crystal & space group & system & method & remark & result \\
\hline
InGaZnO$_4$ in the amorphous phase & - & O atom (neighbours Ga at 1.85 Å (which has 4 O), Zn at 2.04 Å (5 O), In at 2.22 Å (5 O), Zn at 2.37 Å (5 O); 3.62 Å from the defect) at an O vacancy holding one H (charge -1; as H on metal; the missing O was bonded to 3 In and 1 Zn; nearest metals Zn at 1.7 Å, In at 2.0 Å, In at 2.3 Å, In at 2.3 Å and Zn at 3.0 Å) & HSE06 ΔSCF on r2SCAN geometries & not checked against measurements; a learned potential made the glass; it may ionize in a larger cell; metals trap two of the electrons, and in HSE06 such forms are almost never as stable as charge +1; without the cell's charged background, about 0.2 eV higher per unit of positive charge & core-level O 1s binding-energy shift (relative to its element's mean in the defect-free film) -0.63 eV \\
quartz (SiO$_2$) & P3$_2$21, no. 154 & C–F complex (CSi–FO), charge +1, C1 symmetry, local vibrational mode: the 4th highest of 4, mainly a stretch of Si-F, in a phonon gap & r2SCAN & its lab check passed, but had no case like this; may lie within the host's longitudinal optical band & harmonic wavenumber 908 cm-1; harmonic wavenumber (³⁰Si in place of ²⁸Si at a Si 1.59 Å from the defect's F) 894 cm-1 \\
freestanding rutile-type TiO$_2$ (P42/mnm) nanosheet with (101) faces and a thickness of 6 cation layers & - & 2×1 cell, with 7 H2O taken up on each face per 50 Å² cell & PBEsol on r2SCAN+rVV10 geometries & not checked against measurements; some molecules are loosely bound and turn easily; sensitive to the arrangement of H & magnitude of the difference between its faces' vacuum levels 0.11 eV \\
Sc & P63/mmc & slip by 1/3[-1-123] on (11-22) & RPBE on r2SCAN geometries & not checked against measurements & unstable stacking fault energy (also relaxed sideways) 643 mJ/m² \\
diamond cubic Si & Fd$\bar{3}$m, no. 227 & Y on a lattice site (YSi), in its lowest form at each charge & HSEsol & - & relaxation volume (charge +1, Fermi level at the valence band top) 9.2 Å³; relaxation volume (charge +1, Fermi level at the conduction band bottom) 6.5 Å³; slope of the formation energy with tensile biaxial strain in the (001) plane (charge +1, Fermi level at the valence band top, minimum over orientations) -141 meV/%; slope of the formation energy with tensile biaxial strain in the (001) plane (charge +1, Fermi level at the valence band top, maximum over orientations) -37 meV/%; slope of the formation energy with tensile strain under uniaxial stress along [110] (charge +1, Fermi level at the valence band top, minimum over orientations) -91 meV/%; slope of the formation energy with tensile strain under uniaxial stress along [110] (charge +1, Fermi level at the valence band top, maximum over orientations) -17 meV/% \\
the gas-phase reaction WBr4 → WBr3 + Br & - & - & PBE0-D3(BJ) & not checked against measurements & reaction enthalpy at 298 K 313.0 kJ/mol; reaction entropy at 298 K and 1 bar 141 J/(mol K) \\
amorphous Al$_2$O$_3$ surface with OH at an areal density of 7.2 nm⁻² & - & Br atom (in Br3Si; bonded to Si; one of 3 alike) of reacted SiBr4 (split into Br3HOSi (with OH from the slab, with no bond to the surface) and Br (on Al)), coverage 0.90 per nm² & r2SCAN ΔSCF on r2SCAN+rVV10 geometries & its lab check passed, but had no case like this; one small patch, and a learned potential made the glass; the surface is metastable, as it has a lower form; other products may be lower & core-level Br 3d5/2 binding energy (from the vacuum level of the adsorbate-free surface, calibrated to one measured line) 75.25 eV \\
amorphous phase of In-Ga-Zn-O with 2:1:1 cation stoichiometry & - & H atom (of a hydroxyl; nearest O at 1.016 and 1.55 Å; its O has Ga at 1.98 Å (which has 4 O), Zn at 2.26 Å (5 O), In at 2.28 Å (6 O)) at interstitial H (charge +1; as a hydroxyl; nearest metals Ga at 2.3 Å, Zn at 2.5 Å, In at 2.7 Å, Ga at 2.7 Å and Zn at 2.8 Å) & r2SCAN & such values missed their lab check, which had only other elements; a learned potential made the glass & quadrupole coupling C_Q of ²H 0.157 MHz; field-gradient asymmetry η 0.11 \\
β-Si$_3$N$_4$(0001) with 6.0 OH/nm² and 6.0 NH/nm² & - & reaction O-H* + Hf(NO3)4 → O-Hf(NO3)3* + HNO3, 1.50 nm² cell & HSE06-D3(BJ)//r2SCAN+rVV10 & not checked against measurements; the slab has a lower form & reaction energy (from the separated reactants to the adsorbed products) -0.62 eV; reaction energy (from the separated reactants to the separated products) -0.10 eV; reaction energy (from the separated reactants to the separated products, with the surface annealed) -0.23 eV; desorption energy of the gaseous product 0.52 eV \\
Ru(EtCp)2 adsorbed on Ru(0001) precovered with 7.5 NH per nm² & - & 1.59 nm² cell & r2SCAN+rVV10//rev-vdW-DF2 & the same calculation in rev-vdW-DF2 missed its lab check on clean surfaces; it binds differently on the clean surface & change in adsorption energy from the clean surface (positive if weaker) 0.51 eV \\
amorphous Al2O3 between TaN(001) electrodes with 4.8 more O per nm² & - & N atom (bonded to 6 Ta at 2.17 to 2.27 Å; 4.4 Å into the electrode from the electrode's outer plane) in a stack & PBEsol ΔSCF on r2SCAN geometries & atoms' shifts narrowly missed their lab check; one small model of the interface; the stack has a lower, rebuilt form & core-level N 1s binding energy (from the Fermi level, calibrated to one measured line) 398.43 eV; core-level N 1s binding-energy shift (relative to the mean line inside the electrode) 0.00 eV; initial-state part of the N 1s shift (relative to the mean line inside the electrode) 0.00 eV; final-state (screening) part of the N 1s shift (relative to the mean line inside the electrode) 0.00 eV \\
hydroxyl-covered monoclinic HfO$_2$($\bar{1}$11) with OH densities of 2.3 nm⁻² (terminal) and 2.3 nm⁻² (bridging) & - & surface Hf atom (bonded to 6 O, and to F of the adsorbate; 1.9 Å below the adsorbate-free surface's top heavy atom) beside intact adsorbed HF, coverage 0.76 per nm² & PBEsol ΔSCF on r2SCAN+rVV10 geometries & its lab check passed, but had no case like this; at best metastable, as a reacted form is lower; less sure for a transition metal in a compound & core-level Hf 4f7/2 binding-energy shift (relative to the substrate's own line) 0.29 eV \\